Crystal  Symmetry  Case  Functional  Remark  Result  experiment
1T-TiSe2  P-3m1  -  MS2  -  reflectance R at λ = 589 nm 37.84 %; RI at 589 nm 2.047; extinction coefficient at 589 nm 1.972; RI at 193 nm 1.076; extinction coefficient at 193 nm 1.588  refractive index = 5.92
C5H5BrClN  Pca21  at 0.5 GPa  LDA  doubtful  directional harmonic mean hole mass ⟨1/m_h*⟩⁻¹ 3.790 m₀  -